{"formula": "Tb3Cu4Si4", "sg": "Immm", "xc": "r²SCAN", "room-temperature resistivity [micro-ohm cm]": 21}